Simulation summary

We ran HSE06-D3(BJ)//r²SCAN+rVV10 on a neutral P atom on C's site in H-terminated 4H-SiC(0001) (A_cell = 0.98 nm²) (remark: r2SCAN+rVV10 missed its lab check; a state is metallic, and so sensitive to the k-mesh; its electronic state is in doubt) and found that its segregation energy from the sixth atomic layer to the second atomic layer (negative if favourable) is -0.52 eV and its segregation energy from the sixth atomic layer to the fourth atomic layer (negative if favourable) is -0.07 eV. When a neutral O atom on N's site in GaN(0001) with adsorbed H (three-quarters of the surface atoms H-terminated, A = 1.05 nm² per cell) is calculated with HSE06-D3(BJ)//r²SCAN+rVV10 (remark: r2SCAN+rVV10 missed its lab check; the polar slab has an unscreened field; the reference has a trapped carrier, so it depends on that one's depth), the segregation energy from the sixth atomic layer to the second atomic layer, negative if favourable is -1.16 eV and the layer-6-to-layer-4 segregation energy, negative values favour segregation is -0.45 eV. When a neutral In atom on Ga's site in GaN(000-1) with adsorbed H (three-quarters of the surface atoms H-terminated, A = 1.05 nm² per cell) is calculated with r²SCAN+rVV10 (remark: this method missed its lab check), the segregation energy from the sixth atomic layer to the second atomic layer, negative if favourable is -0.06 eV and the layer-6-to-layer-4 segregation energy, negative values favour segregation is -0.08 eV.